DFT results

Compound & Symmetry & Method & Remark & Conduction-band effective mass [m₀] \\
\hline
Pb2AlTaO6 & Pmm2 & r2SCAN meta-GGA & doubtful & 0.44 \\
LiNbIrIn & F-43m & r2SCAN meta-GGA & - & 0.34 \\
KHg2InSe4 & I222 & PBEsol+D3 & - & 0.21 \\
trigonal ordered MgPbS$_{0.5}$Se$_{1.5}$ & No. 156 & mTASK & - & 0.80 \\
orthorhombic BrCl$_{3}$Li$_{2}$Mg & No. 38 & r2SCAN meta-GGA & - & 0.38 \\
tetragonal CuInSiTe$_{4}$ & No. 82 & HSE06 hybrid DFT & doubtful & 0.25 \\
tetragonal magnesium selenate & No. 82 & DFT-LDA & - & 0.65 \\
monoclinic Mg$_{2}$O$_{4}$Zr & No. 12 & PBEsol+U & - & 0.77 \\
Al4As3Sb & Pmm2 & DFT-LDA & - & 0.17 \\
orthorhombic AlAsB$_{2}$P$_{2}$ & No. 44 & mTASK & doubtful & 0.32 \\
FrBrCl & C2/m & r2SCAN meta-GGA & - & 1.32 \\
LiYI4 & C2/m & GAM & doubtful & 1.17 \\
rhombohedral Al$_{2}$B$_{4}$N$_{5}$P & No. 146 & DFT (PBEsol) & - & 1.00 \\
BeMg3Se4 & I-42m & DFT (PBEsol) & - & 0.19 \\
CsLiSe & P4/nmm & DFT (PBEsol) & doubtful & 0.61 \\
rhombohedral ordered Ba$_{0.5}$Sr$_{0.5}$Te & No. 160 & DFT-LDA & - & 0.50 \\
ScAgS2 & P-3m1 & DFT (PBEsol) & - & 0.36 \\
tetragonal Br$_{4}$Rb$_{2}$Se & No. 139 & SG4 & - & 0.71 \\
tetragonal Ca$_{2}$O$_{6}$PtTi & No. 87 & r2SCAN meta-GGA & doubtful & 0.43 \\
trigonal FrLi$_{3}$S$_{2}$ & No. 164 & r2SCAN+SOC & - & 0.41 \\
K2LuInO4 & P2/m & MVS & - & 0.36 \\
monoclinic BrC$_{3}$N & No. 11 & vdW-DF3-opt1 & doubtful: it relaxed to a cell whose proportions differ from the given one's by over 8% & 0.91 \\
rhombohedral ordered Cd$_{0.2}$Zn$_{0.8}$S$_{0.8}$Se$_{0.2}$ & No. 160 & DFT (PBEsol) & - & 0.14 \\
rhombohedral ordered Mg$_{0.2}$Cd$_{0.8}$Se$_{0.6}$Te$_{0.4}$ & No. 160 & DFT (PBEsol) & - & 0.07 \\